DFT results

compound, symmetry, case, method, remark, result
B_Ti in a-Ti42C17N41, -, mean value over the sites sampled, r2SCAN, a learned potential made the glass, "B Bader charge 2.21 e; Bader volume of B 2.0 Å3; magnetic moment of the boron atom, m(B) 0.0 μ_B; nearest-neighbor distance of B 1.44 Å"
orthorhombic rhodium monosilicide, "Pnma, orthorhombic", "V_Si–B complex, boron with 6 Rh and 2 Si in its coordination shell", r2SCAN, -, net Bader charge of boron -0.02 e; B Bader volume 9.0 Å3
h-boron nitride, -, "boron-on-nitrogen antisite, at the measured lattice, charge -2, atom: B with 4 B at 1.59 to 1.87 Å, part of the defect", r2SCAN, -, ground-state Bader charge of B 0.78 e; B Bader charge variation ΔQ with respect to the perfect lattice -1.44 e
monoclinic HfO2, P21/c, "interstitial B, charge +3, atom: B with 4 O at 1.43 to 1.52 Å and 3 Hf at 2.36 to 2.56 Å, part of the defect", r2SCAN, -, ground-state Bader charge of B 2.34 e
"Ru(0001), with a quarter layer of O in hcp hollows (2×2)", -, "B atom (bonded to 3 H, and to 3 Ru of the surface) of intact adsorbed BH3, coverage 0.99 per nm²", r2SCAN on r2SCAN+rVV10 geometries, "at best metastable, as a reacted form is lower", "Bader charge on B in the ground state 1.13 e; QTAIM charge of B in the presence of the core hole, including the hole's charge -0.35 e; ΔN_Bader of the adsorbate (core-hole state minus ground state, overestimates charge transfer) 1.11"
"hydroxylated α-Al2O3(0001), with 15.3 bridging OH per nm²", -, "B atom (in B2H5; bonded to 4 H and B) of the adsorbed product of the step O-H* + B2H6 → O-B2H5* + H2, coverage 0.73 per nm²", r2SCAN on r2SCAN+rVV10 geometries, the product may have lower forms, "Bader charge on B in the ground state 1.81 e; QTAIM charge of B in the presence of the core hole, including the hole's charge -0.11 e; ΔN_Bader of the adsorbate (core-hole state minus ground state, overestimates charge transfer) 0.19"
hexagonal elemental silicon, "P6_3/mmc, hexagonal", "Si-site B substitution at the I3 (T2) fault lying in the (0001) plane, net charge -1 e", r2SCAN (VASP), -, "net atomic charge of B from Bader analysis, site nearest the fault plane -1.2 e; distance from B on the site closest to the fault plane to its nearest Si neighbor 2.075 Å; off-site shift Δr(B) at the site closest to the fault 0.01 Å; QTAIM charge of B at a site remote from the fault -1.2 e; distance from B to its nearest Si neighbor in the bulk-like region far from the fault 2.076 Å; distance of the B atom from its ideal site in the bulk-like region far from the fault 0.00 Å"
clean (001)-oriented C54 TiSi2 surface, -, "B atom (in B2H6; bonded to 3 H, and to Si and Ti of the surface) of reacted B2H6 (rearranged), at a coverage of 0.64/nm²", r2SCAN on r2SCAN+rVV10 geometries, "the thin slab distorts; the surface is metastable, as it has a lower form; other products may be lower", "Bader charge on B in the ground state 0.78 e; QTAIM charge of B in the presence of the core hole, including the hole's charge -0.57 e; ΔN_Bader of the adsorbate (core-hole state minus ground state, overestimates charge transfer) 0.75"